Formula & Symmetry & Case & Theory & Remark & e²qQ/h of ²⁷Al [MHz] & Local spin population from Voronoi analysis [electrons] \\
\hline
wurtzite AlN & P63mc, No. 186 & gallium-titanium pair (Ga_Al–Ti_Al), charge 0, spin 1/2, about C1 symmetry, nucleus: Al with 4 N at 1.87 to 1.90 Å, 3.15 Å from the atom with the most spin & r2SCAN on HSE06 geometries & - & 1.76 & 0.004 \\
theta-Al2O3 & - & nitrogen-vacancy pair (N_O–Va_O), charge 0, spin 1/2, on the O site with 3 Al at a mean 1.83 Å and the O site with 4 Al at a mean 1.93 Å, about Cs symmetry, nucleus: Al with 4 O at 1.87 to 1.95 Å and 1 N at 1.89 Å, 3.43 Å from the atom with the most spin, mean of 2 alike & r2SCAN on HSE06 geometries & this charge is never the stable one & -12.4 & 0.086 \\